[r2SCAN+U] GaCr(BO3)2 (R-3): energy of formation = -2.49 eV/atom
[r2SCAN+rVV10] orthorhombic La₃P₂S (Immm): energy of formation = -2.10 eV/atom